DFT results

With PBEsol on HSE06 geometries, we obtain for a nearest-neighbor Sr_Hf–Nb_Hf pair in baddeleyite-type hafnium oxide (charge -2, spin 1/2, about C1 symmetry) a net unpaired spin on all hafnium atoms combined of 0.10 electrons, a net unpaired spin on all niobium atoms combined of 0.66 electrons, a net unpaired spin on all oxygen atoms combined of 0.24 electrons and a net unpaired spin on all strontium atoms combined of 0.00 electrons.
Calculations on a 3-atom Nb nanocluster on Ru(0001) with O occupying 25% of the hcp hollows in a (2×2) superstructure (lowest form found, including any reaction with the surface) with GGA-PBEsol (remark: the same calculation in r2SCAN+rVV10 missed its lab check; it reacts with the surface, and a lower structure may well be missing; a larger cell may hold a lower, longer shape) yield a per-atom dissociation energy of the supported cluster into isolated adatoms of 1.16 eV and a ΔE per atom relative to bulk metal of -1.33 eV.
With r2SCAN-D4//ωB97X-D3(BJ), we obtain for the homogeneous gas-phase protolytic reaction between WO2Cl2 and CH3SH producing WO2(CH3S)Cl and HCl (remark: the same calculation in ωB97M-V missed its lab check on activation energies) an enthalpy of the singlet transition state relative to the separated reactants at 298 K of 38.0 kJ/mol.
Calculations on an O vacancy with added 2 H near the interface of amorphous HfO2 on amorphous SiO2 (1.5 Å into the amorphous SiO2 from interface 1) with HISS (remark: one site in one model; a metastable level in HSE06; includes a wider rearrangement of the stack; the same calculation in HSE06 missed its lab check) yield a defect level (+1/0) above EV of a-HfO2 of 2.67 eV.